NO on Si(111) terminated by one Cl atom per surface Si atom, 0.87 intact molecules per nm² by r2SCAN+rVV10 (remark: not checked against measurements; the gap nearly closes, so it's sensitive to the cell and method; at best metastable, as a reacted form is lower in r2SCAN+rVV10) -> energy of adsorption, negative when adsorption is favorable -0.11 eV